First-principles data

Q: What does HSE06 give for a nearest-neighbor Al(Hf)–Mg(Hf) pair in ferroelectric orthorhombic HfO2 (remark: the host may rearrange around Al_Hf–Mg_Hf(-1))?
A: The defect magnetic moment μ in the q = -1 state is 0 μB.